DFT results

DD-RSH-CAM run on sillenite Bi12SiO20, Cl on the O site, on the 8c site with fractional coordinates (0.2, 0.2, 0.2) (remark: further charges may be stable) finished: (0/1+) defect level above the top of the valence band = 4.07 eV, (0/1+) defect level below the bottom of the conduction band = 0.19 eV
PBE0 run on ordered Hf0.5Zr0.5O2 in Pc, Ta–Y complex (Ta_Hf–Y_Zr), alloy in an ordered configuration finished: (0/1+) defect level above the top of the valence band = 0.85 eV, (1-/0) defect level above the top of the valence band = 5.16 eV
hybrid DFT (HSE06) run on brannerite-type CdV2O6 in C2/m, Si on the vanadium site finished: (1+/2+) defect level above the top of the valence band = 0.66 eV, (1+/2+) defect level below the bottom of the conduction band = 3.03 eV, (1-/1+) defect level above the top of the valence band = 1.58 eV, (1-/1+) defect level below the bottom of the conduction band = 2.10 eV
hybrid DFT (HSE06) run on Cu2Ga2Te3S in C2, Cu vacancy finished: (1-/0) defect level above the top of the valence band = 0.04 eV, (1-/0) defect level below the bottom of the conduction band = 1.44 eV
hybrid DFT (HSE06) run on La3SbS6 in Cmc21, antisite Sb on the La sublattice, Wyckoff position 8b at (0.19, 0.4, 0.08) (remark: further charges may be stable) finished: (1+/2+) defect level above the top of the valence band = 0.33 eV, (1+/2+) defect level below the bottom of the conduction band = 1.65 eV, (0/1+) defect level above the top of the valence band = 0.40 eV, (0/1+) defect level below the bottom of the conduction band = 1.59 eV
hybrid DFT (HSE06) run on pyrite-type SnO2, S on the O site (remark: further charges may be stable) finished: (2+/4+) defect level above the top of the valence band = 1.33 eV, (2+/4+) defect level below the bottom of the conduction band = 1.24 eV, (0/2+) defect level above the top of the valence band = 2.22 eV, (0/2+) defect level below the bottom of the conduction band = 0.34 eV
hybrid DFT (HSE06) run on bixbyite In2O3, Al–Ga complex (Al_In–Ga_In) finished: (0/1+) defect level above the top of the valence band = 0.66 eV, (0/1+) defect level below the bottom of the conduction band = 1.94 eV
hybrid DFT (HSE06) run on orthorhombic MgSiN2 in Pna21, native Si interstitial finished: (1-/0) defect level above the top of the valence band = 4.06 eV, (1-/0) defect level below the bottom of the conduction band = 1.47 eV, (2-/1-) defect level above the top of the valence band = 4.24 eV, (2-/1-) defect level below the bottom of the conduction band = 1.30 eV
hybrid DFT (HSE06) run on hafnon (HfSiO4), Si–Ti complex (Si_Hf–Ti_Hf) finished: (0/1+) defect level above the top of the valence band = 0.69 eV, (0/1+) defect level below the bottom of the conduction band = 6.55 eV, (1-/0) defect level above the top of the valence band = 3.64 eV, (1-/0) defect level below the bottom of the conduction band = 3.60 eV, (2-/1-) defect level above the top of the valence band = 5.48 eV, (2-/1-) defect level below the bottom of the conduction band = 1.76 eV
hybrid DFT (HSE06) run on ferroelectric orthorhombic ZrO2, Mg on the Zr site finished: (0/1+) defect level above the top of the valence band = 0.65 eV, (0/1+) defect level below the bottom of the conduction band = 4.85 eV, (2-/0) defect level above the top of the valence band = 1.40 eV, (2-/0) defect level below the bottom of the conduction band = 4.10 eV
r²SCAN with HSE06 band edges run on Lu2Ti4O11 in C2/c, antisite Lu on the Ti sublattice, on the 8f position with (x, y, z) = (0.03, 0.48, 0.4) (remark: further charges may be stable) finished: (1-/0) defect level above the top of the valence band = 0.98 eV, (1-/0) defect level below the bottom of the conduction band = 3.83 eV
hybrid DFT (HSE06) run on bixbyite Y2O3, O vacancy finished: (1+/2+) defect level above the top of the valence band = 3.09 eV, (1+/2+) defect level below the bottom of the conduction band = 2.56 eV, (0/1+) defect level above the top of the valence band = 4.18 eV, (0/1+) defect level below the bottom of the conduction band = 1.47 eV, (1-/0) defect level above the top of the valence band = 5.37 eV, (1-/0) defect level below the bottom of the conduction band = 0.28 eV
hybrid DFT (HSE06) run on ordered Hf0.75Zr0.25O2 in P1, F on the O site, crystallographic site 1a located at 0.34, 0.64, 0.6 finished: (0/1+) defect level above the top of the valence band = 5.28 eV, (0/1+) defect level below the bottom of the conduction band = 0.50 eV, (1-/0) defect level above the top of the valence band = 5.50 eV, (1-/0) defect level below the bottom of the conduction band = 0.28 eV
r²SCAN with HSE06 band edges run on DyPdBi in F-43m, Te on the Bi site (remark: 4f levels left out) finished: (0/1+) defect level above the top of the valence band = 0.24 eV, (0/1+) defect level below the bottom of the conduction band = 0.00 eV
hybrid DFT (HSE06) run on C-type Sc2O3, F–vacancy complex (F_O–V_Sc) (remark: the host may rearrange around F_O–v_Sc(+1)) finished: (2-/1+) defect level above the top of the valence band = 1.59 eV, (2-/1+) defect level below the bottom of the conduction band = 4.10 eV
hybrid DFT (HSE06) run on MgSiAsP in Cc, C on the As site (remark: further charges may be stable) finished: (1-/0) defect level above the top of the valence band = 0.16 eV, (1-/0) defect level below the bottom of the conduction band = 1.71 eV
hybrid DFT (HSE06) run on ordered MgTe0.5S0.5 in P3m1, S vacancy (remark: further charges may be stable) finished: (0/2+) defect level above the top of the valence band = 1.21 eV, (0/2+) defect level below the bottom of the conduction band = 1.19 eV
r²SCAN+rVV10 with HSE06 band edges run on InGa2As3 in Cc, native As interstitial finished: (0/1+) defect level above the top of the valence band = 0.66 eV, (0/1+) defect level below the bottom of the conduction band = 0.34 eV
hybrid DFT (HSE06) run on PdSeO3 in P21/m, N on the O site, reduced coordinates (0.29, 0.25, 0.94), position 2e finished: (1-/0) defect level above the top of the valence band = 1.49 eV, (1-/0) defect level below the bottom of the conduction band = 1.35 eV
r²SCAN with HSE06 band edges run on quartz (SiO2) in P3221, F on the O site finished: (1-/1+) defect level above the top of the valence band = 5.22 eV, (1-/1+) defect level below the bottom of the conduction band = 2.56 eV
r²SCAN with HSE06 band edges run on Al2MoO6 in P42/mnm, Ni on the Mo site (remark: further charges may be stable) finished: (2-/1-) defect level above the top of the valence band = 1.15 eV, (2-/1-) defect level below the bottom of the conduction band = 1.06 eV
hybrid DFT (HSE06) run on ordered Hg0.5Zn0.5S in Pmn21, antisite S on the Hg sublattice finished: (1+/2+) defect level above the top of the valence band = 0.42 eV, (1+/2+) defect level below the bottom of the conduction band = 1.07 eV, (0/1+) defect level above the top of the valence band = 0.56 eV, (0/1+) defect level below the bottom of the conduction band = 0.94 eV, (2-/0) defect level above the top of the valence band = 1.33 eV, (2-/0) defect level below the bottom of the conduction band = 0.16 eV
hybrid DFT (HSE06) run on TlBiTe2 in R-3m, native Te interstitial finished: (0/2+) defect level above the top of the valence band = 0.00 eV, (0/2+) defect level below the bottom of the conduction band = 0.66 eV
r²SCAN with HSE06 band edges run on Bi10Mo3O24 in C2, interstitial H finished: (0/1+) defect level above the top of the valence band = 2.72 eV, (0/1+) defect level below the bottom of the conduction band = 1.09 eV